## Tl2Se2O5 (P1), neutral O vacancy (site 2 of 5), 27-atom cell, from the pure elements
DFT (LDA) results
remark: doubtful: it includes the strain energy of another functional's geometry
defect formation energy: 2.3 eV

## La3Au8Al3 (P-1), V_Al^× center (5-fold site), 28-atom supercell, referenced to the pure elements
PET-OMat-S (machine-learned potential) results
defect formation energy: 1.4 eV

## In4GaAl3N8 (Cm), Ga_Al^× center (site 1 of 3), 32-atom supercell, referenced to the pure elements
SevenNet-l3i5+D3(BJ) (machine-learned potential) results
defect formation energy: 1.8 eV

## In2Al2PAs3 (Amm2), V_As^× center (site 1 of 2), 32-atom supercell, referenced to the pure elements
MACE-MPA-0 (machine-learned potential) results
defect formation energy: 2.4 eV

## Ga6P4AsSb (P3m1), neutral As-on-P antisite (site 3 of 4), 36-atom cell, from the pure elements
MACE-MPA-0 (machine-learned potential) results
defect formation energy: 0.1 eV

## SnZrO3 (R-3), V_O^× center, 40-atom supercell, referenced to the pure elements
DFT-HSE06 results
remark: doubtful: it includes the strain energy of another functional's geometry
defect formation energy: 5.6 eV

## KCuF3 (Pm-3m), neutral F vacancy, 40-atom cell, from the pure elements
r2SCAN+D4 results
defect formation energy: 3.3 eV

## Pt2Ni6Ge3Si5 (Pm), V_Si^× center (site 4 of 5), 32-atom supercell, referenced to the pure elements
r2SCAN+rVV10 results
defect formation energy: 2.0 eV

## Mg3Au2Zn2 (Cmmm), H_i^× center, 28-atom supercell, referenced to the pure elements
PET-OMat-S (machine-learned potential) results
defect formation energy: 0.5 eV

## Hf2ZnC (R-3m), V_Hf^× center, 28-atom supercell, referenced to the pure elements
PET-OMat-S (machine-learned potential) results
defect formation energy: 4.8 eV

## In2SSeTe, V_In^× center (5-fold site) in a sheet, 35-atom supercell, referenced to the pure elements
PET-OMat-S (machine-learned potential) results
remark: doubtful: the cells may differ in a second way, such as a distortion that only some of them made, so their differences needn't come from the stated change
defect formation energy: 1.2 eV

## La2Rh3Al (R-3m), La_Al^× center, 24-atom supercell, referenced to the pure elements
DFT-PBEsol results
defect formation energy: 2.4 eV

## Ba3Sc2Bi4 (C2/m), V_Bi^× center (6-fold site), 27-atom supercell, referenced to the pure elements
DFT-HSE06 results
remark: doubtful: it includes the strain energy of another functional's geometry
defect formation energy: 2.2 eV

## W3MoSe6Te2 (Imm2), Mo_Te^× center, 24-atom supercell, referenced to the pure elements
r2SCAN+rVV10 results
defect formation energy: 4.2 eV

## MoMnGaN (P-3m1), Mo_Mn^× center, 32-atom supercell, referenced to the pure elements
DFT (LDA) results
remark: doubtful: it includes the strain energy of another functional's geometry
defect formation energy: 0.5 eV

## In6AlAs2Sb5 (Cm), V_In^× center (site 4 of 6), 42-atom supercell, referenced to the pure elements
vdW-DF2 results
remark: doubtful: it includes the strain energy of another functional's geometry
defect formation energy: 0.6 eV

## Ba2PdAg3Sb4 (P-4m2), Ag_i^× center, 30-atom supercell, referenced to the pure elements
r2SCAN+SOC results
remark: doubtful: it includes the strain energy of another functional's geometry
defect formation energy: 0.9 eV

## V2TiMoS8 (Pmm2), Mo_V^× center (site 1 of 2), 24-atom supercell, referenced to the pure elements
rVV10 results
defect formation energy: 0.5 eV

## Mg2RhAu (P4/mmm), V_Rh^× center, 32-atom supercell, referenced to the pure elements
mBEEF results
remark: doubtful: it includes the strain energy of another functional's geometry
defect formation energy: 1.7 eV

## In2GaAlP4 (Amm2), Ga_i^× center, 32-atom supercell, referenced to the pure elements
LAK results
remark: doubtful: it includes the strain energy of another functional's geometry
defect formation energy: 4.5 eV

## Ti3Bi (C2), neutral Ti vacancy (8-fold site), 32-atom cell, Ti-rich
DFT-r2SCAN results
defect formation energy: 1.0 eV

## Ta5NbW3Ru3 (Pm), V_W^× center (site 3 of 3), 24-atom supercell, referenced to the pure elements
PET-MAD-S 1.6 (machine-learned potential) results
defect formation energy: 2.4 eV

## V6IrAu (Pm-3), neutral Au vacancy, 32-atom cell, from the pure elements
r2SCAN+rVV10+SOC results
defect formation energy: 4.0 eV

## TaW2MoSe8 (P-6m2), V_Se^× center (site 2 of 4), 36-atom supercell, referenced to the pure elements
r2SCAN-L results
remark: doubtful: it includes the strain energy of another functional's geometry
defect formation energy: 3.1 eV